At the GGA-PBE level, a neutral N-on-Si antisite in hexagonal ordered Ge₁.₅Si₁.₅N₄ (P6̄, #174) (28-atom supercell) (remark: doubtful) shows a total spin moment m_s of the cell of 0.499 Bohr magnetons and a maximum local spin moment of 0.141 Bohr magnetons.